| Formula | Space group | Functional | ΔE_f [eV atom⁻¹] |
|---|---|---|---|
| LaGaCO | No. 166 | PBEsol | -1.20 |